Simulation summary

Calculations on CuVSi₂ (space group P4/nmm) with r²SCAN yield an atomic volume of 12.5 Å3/atom.

With r²SCAN, we obtain for WRuCu₂O₆ (space group P2/c) an atomic volume of 13.2 Å3/atom.

With r2SCAN+rVV10, we obtain for AgYTeS (space group P3m1) an atomic volume of 27.3 Å3/atom.

With r²SCAN, we obtain for TiZr₂N₄ (space group C2/m) an atomic volume of 11.4 Å3/atom.

Calculations on TaGa₂Te₅ (space group P2₁/m) with r2SCAN+rVV10 yield an atomic volume of 30.5 Å3/atom.

With r²SCAN, we obtain for LaLiGe (space group F-43m) (nonmagnetic calculation) an atomic volume of 23.4 Å3/atom.

With r²SCAN, we obtain for Cu₄SrO₃ (space group P-1) an atomic volume of 13.8 Å3/atom.

With r2SCAN+U, we obtain for Cs2PbFeI5F (space group Cm) an atomic volume of 39.2 Å3/atom.

Calculations on SrZnNiO3 (space group Pmmn) with r2SCAN+U yield an atomic volume of 12.1 Å3/atom.

With r2SCAN+D4, we obtain for Bi6Po2Te4Se3 (space group C2/m) an atomic volume of 33.7 Å3/atom.

Calculations on LaCe2H6 (space group Immm) with r²SCAN yield an atomic volume of 14.5 Å3/atom.

Calculations on NbSe (space group Pmc2₁) with r2SCAN+rVV10 yield an atomic volume of 19.7 Å3/atom.

With r2SCAN+rVV10, we obtain for SnMgLa₂Te₆ (space group P2₁/c) an atomic volume of 31.1 Å3/atom.

Calculations on Sr2GeO3 (space group P63) with r²SCAN yield an atomic volume of 16.6 Å3/atom.

Calculations on Ta₂Sn₂Cu₅Te₁₀ (space group P-4) with r2SCAN+rVV10 yield an atomic volume of 28.2 Å3/atom.

Calculations on SnFe₂AgC₂O₄F₁₂ (space group C2/m) with r2SCAN+rVV10 yield an atomic volume of 14.4 Å3/atom.